DFT results

amorphous HfO<sub>2</sub> surface model (OH coverage = 6.7 nm⁻²), band of the O-H stretch of hydrogen-bonded OH bonded to two Hf (the higher in wavenumber of 2 such; one mode per cell) at the reacting site after the step O-H* + O-HfCl3* → (O)2HfCl2* + HCl (earlier: HfCl4 binds at O-H and loses Cl as HCl), simulation cell of 1.2 nm² by GGA-PBEsol (remark: not checked against measurements; one small patch, and a learned potential made the glass; the product may have lower forms) => infrared intensity (per cell, field normal to the surface) 2.7 km/mol
amorphous In-Ga oxide (In:Ga = 2:1), O atom (bonded to 3 In and 1 Ga; 3.65 Å from the defect) at interstitial H (charge +1; as a hydroxyl; nearest metals In at 2.5 Å, In at 2.7 Å, In at 2.7 Å, In at 2.8 Å and In at 2.9 Å) by LAK on r2SCAN geometries (remark: such values missed their lab check; a learned potential made the glass; the sign means little, as η is near 1) => quadrupole coupling C_Q of ¹⁷O 2.72 MHz
m-HfO<sub>2</sub>(-111) fluorinated to 18.3 F per nm², reaction Hf(OH)4* → Hf vacancy + Hf(OH)4(g) at a top Hf atom (originally bonded to 6 F; already out on the surface, 6.3 Å from its lattice site), on a reconstructed surface, cell area 1.31 nm² by rev-vdW-DF2//r2SCAN+rVV10 (remark: not checked against measurements; a state is an ion pair, not a neutral adsorbed molecule; a state may be metastable; includes a rearrangement of the surface; the surface has many rebuilt forms, and lower ones may exist; the surface is metastable, as it has a lower form) => desorption energy of the etch product 3.40 eV
intermetallic TiAl (space group P4/mmm, tetragonal), L1_0, uniaxial tensile stress along [100] with the remaining stress components relaxed to zero by r²SCAN (remark: run without spin, though a magnetic state lies lower at the highest stress; past the first instability in r2SCAN) => transverse strain (perpendicular to the load and to [010], at 15% tensile strain) -7.8 %, transverse strain (perpendicular to the load and to [010], at 17.5% tensile strain) -11.2 %